Calculations on a primary Al recoil in aluminium nitride (AlN) (#186) (wurtzite phase, 97.2 eV PKA bonded to 4 N, 192 atoms, T = 0 K, launched ~3° off [10-10] and 59° off the vector to a bonded neighbor, aimed to miss the N atom 3.6 Å ahead by 0.5 Å, one MD run) with r2SCAN molecular dynamics yield a number of surviving Al vacancies of 1, a number of surviving N vacancies of 0.00, a residual misplaced atom count (interstitial, shifted or anti-site) of 1, a number of atoms relocated to another lattice site of their own species of 2 and a final distance of the primary recoil atom from its original lattice site of 4.8 Å.